Calculated properties

We ran RPBE on rescaled r²SCAN geometries on a free-standing 1.09 nm thick (111) film of RuSi in Pm-3m (13 atomic layers, both faces Si-terminated) and found that its Fermi-level DOS per atom is 0.198 states/(eV atom). We ran r²SCAN on PBEsol geometries on randomly distributed Si_Ti substitutional defects in titanium (Ti) in No. 194 (12.0 per 100 lattice sites) and found that its Fermi-level DOS per atom is 0.90 states/(eV atom). We ran DFT (PBEsol) on randomly distributed C_N substitutional defects in titanium nitride (TiN) in No. 225 (2.9 per 100 lattice sites, or 6% of the N sites) and found that its Fermi-level DOS per atom is 0.38 states/(eV atom). We ran DFT (PBEsol) on randomly distributed Al_Cu substitutional defects in copper (Cu) in No. 225 (5.8 per 100 lattice sites) and found that its Fermi-level DOS per atom is 0.29 states/(eV atom).